First-principles data

compound	case	theory	remark	dTS(H–O) of the bond formed in the reaction [angstrom]	dTS(Mo–H) of the bond formed in the reaction [angstrom]	interatomic H–H distance at the TS for a bond that breaks [angstrom]	lower bound on the imaginary frequency of the transition state [cm-1]
wurtzite CoO(0001) with 5.7 bridging OH per nm² (a model of cobalt's native oxide), carrying the product of MoO2Cl2 → MoO2Cl* + Cl*	reaction MoO2Cl* + H2 → MoHOCl(OH)*, 1.40 nm² cell	r2SCAN+rVV10	other bonds change too	1.26	1.94	1.03	1462